Calculated properties

Crystal & Symmetry & System & Functional & Result & experiment \\
\hline
BaGa2As2 & P2/m & - & r2SCAN+rVV10 & magnetic moment per atom 0.00 μB/atom & - \\
chalcopyrite MgSiP$_2$ & - & start: r²SCAN & GW (G₀W₀@r2SCAN) & calculated energy gap 2.34 eV & band gap = 2.03 eV (chalcopyrite) \\
Al1 Ca2 Nb1 O6 & P2$_1$/c & - & DFT-r2SCAN & elongation of the crystal's equilibrium form 1.04; Wulff shape flatness 1.03; surface area fraction of the dominant form on the equilibrium crystal shape 24 %; average surface energy of the equilibrium crystal shape 1.46 J/m2; E$_f$ of a 5 nm nanoparticle -3.170 eV per atom; sphericity of the equilibrium crystal shape 0.939 & - \\
Al3 C4 Hf2 & P6$_3$/mmc & (0001) face & the study of adsorption in HSE06+D4 (starting from r2SCAN's structures) & adsorption energy ΔE_O calculated with HSE06+D4 -1.45 eV & - \\